Calculated properties

Formula  System  Method  Remark  Total electron impact ionisation cross-section at 8 eV [Å²]  Total electron impact ionisation cross-section at 10 eV [Å²]  Total electron impact ionisation cross-section at 12 eV [Å²]  Total electron impact ionisation cross-section at 15 eV [Å²]  Total electron impact ionisation cross-section at 20 eV [Å²]  Total electron impact ionisation cross-section at 30 eV [Å²]
gaseous TaClBr3  name: tribromochlorotantalum  binary-encounter-Bethe (BEB) theory on Hartree-Fock orbitals with an ωB97M-V threshold  not checked against measurements; Hartree-Fock's electronic state may differ from DFT's  0.0629  0.308  0.592  2.87  7.76  13.5